Crystal  Case  Method  Remark  ΔE_TS (vs. separated reactants) [eV]  Energy barrier with respect to the adsorbed state [eV]  Energy of the adsorbed products relative to the separated reactants [eV]  ΔE_rxn (separated reactants → separated products) [eV]
dried amorphous SiO2 surface exposing strained Si sites (free OH density 1.4 nm⁻²)  reaction [C6H5N]H* + MoCl5 → [C6H5N]MoCl4* + HCl at a full inhibitor layer of aniline (bound by aniline → C6H6N* + H*; 1.4 per nm²), simulation cell cross-section 1.45 nm²  r2SCAN+rVV10  not checked against measurements; one patch of a glass that a learned potential made; the slab has a lower form  0.65  1.80  -0.39  0.02